First-principles data

crystal	symmetry	functional	calculated electronic band gap [eV]
HfPtPd2	I4/mmm	HSE06	0.0